Simulation summary

DFT-r2SCAN run on Co1 F6 In1 Rb1 (#74) finished: net magnetic moment μ = 0.0 μ_B/atom
SCAN run on Ge1 Mn2 Ni4 Zn1 (#12), +2.4% uniaxial strain along [001] finished: net magnetic moment μ = 1.1 μ_B/atom
DFT (LDA) run on Ni1 O1, 2D sheet, +1% biaxial strain in its plane finished: net magnetic moment μ = 0.5 μ_B/atom
DFT-PBEsol run on Fe2 Ni1 Pt1 (#139) finished: net magnetic moment μ = 1.6 μ_B/atom